First-principles data

According to SevenNet-l3i5 (machine-learned potential), HfZnAg₂Te₄ (#82) has a c44 of 13.70 GPa, a Poisson's ratio from the Hill-averaged bulk and shear moduli of 0.386, a polycrystalline longitudinal sound velocity of 2.895 km/s, an isotropic aggregate VS of 1.249 km/s and a ΘD (elastic) of 130.6 K.
At the PET-OMat-S (machine-learned potential) level, HgCu₂GeS₂Te₂ (#5) (remark: without LO-TO splitting) shows a maximum zone-center phonon frequency (no LO-TO splitting) of 311 cm⁻¹.
At the DFT-PBEsol level, Cd₃Te₂Se (#36) shows a formation energy from the elements of -0.44 eV per atom.
At the SevenNet-0 (machine-learned potential) level, AlPtTa (#216) (uniaxially strained by -2.4% along [110]) shows an atomic volume of 18.6 Å^3/atom.
According to EAM (force field), L12 AlNi₃ (under biaxial strain of +1.6% in the (001) plane) has a strain energy of 1.844 meV per atom and a mean in-plane stress σ∥ (positive = tensile) of 0.744 GPa.
At the DFT (LDA) level, Al2PbBr6 (R3) shows an incompressibility of 12 GPa.
According to CAM-B3LYP, Sn2TiS2Se4 (P-3m1) (-1.5% biaxial strain in the (0001) plane) has a theoretical bandgap of 3.13 eV.
At the DFT-r2SCAN level, KRbSe (#131) shows a hole effective mass mh* harmonically averaged over directions of 2.529 m_0.
At the HSEsol level, W₃V₂TaC₃ (#156) shows a theoretical bandgap of 0.00 eV.
At the DFT-PBEsol level, LiSb3O4Cl2 (Amm2) (+1% biaxial strain in the (100) plane) shows an atomic volume of 16.4 Å^3/atom.
At the DFT-r2SCAN level, SnPdLa (#194) shows an incompressibility of 72 GPa.
At the DFT-PBEsol level, CaSiPAs (#24) (remark: doubtful) shows a mean high-frequency relative permittivity of 11.02 and a polarization-averaged long-wavelength refractive index of 3.320.